At the DFT (r2SCAN) level, MnFe4Te4 (space group Pmm2) shows an E_f of -0.13 eV atom⁻¹. According to r2SCAN+D4, PtSe4 (space group P21/c) has a shear modulus G of 19 GPa and an E of 48 GPa. According to DFT (r2SCAN), Co4Ni4PtAl (space group Cmmm) has a maximum on-site magnetic moment of 2.05 μ_B, a magnetic polarization J of 1.02 T, an absolute spin polarisation at the Fermi level of 59 % and a FM stabilisation energy against the most favourable competing order of 8.8 meV per magnetic atom. According to DFT (r2SCAN), NiPt2Si3 (space group Pnma) has a shear modulus G of 86 GPa and an E of 223 GPa. According to DFT (r2SCAN), GeAs2O7 (space group Pa-3) has a volume per atom of 13.1 Å^3/atom. At the r2SCAN+rVV10 level, ScMgB3 (space group R-3m) shows a volumetric mass density of 3.05 g/cc, a decomposition energy (negative if stable) of 7 meV per atom, an energy of cohesion of 5.59 eV atom⁻¹ and a DOS at the Fermi level of 0.27 per eV per atom. According to DFT (r2SCAN), RuIr2Ge7 (space group I4/mmm) has an incompressibility of 162 GPa. According to r2SCAN+U, scaled to measurement, MgS5Br4 (space group P1) has an Eem(Mn²⁺) from r²SCAN+U of 2.46 eV. At the r2SCAN+U+rVV10 level, TaVO5 (space group P4/n) shows a total magnetic moment per atom of 0.00 Bohr magnetons per atom. At the DFT (r2SCAN) level, Ni9Pd4SiTe25 (space group P3) shows a shear modulus G of 20 GPa and an E of 53 GPa. At the DFT (r2SCAN) level, FeCoGa2 (space group P4/mmm) shows an E_f of -0.06 eV atom⁻¹. At the DFT (r2SCAN) level, Mg4Rh7As6 (space group Im-3m) shows a volumetric mass density of 7.98 g/cc, a decomposition energy (negative if stable) of -71 meV per atom, an energy of cohesion of 4.35 eV atom⁻¹ and a DOS at the Fermi level of 0.33 per eV per atom.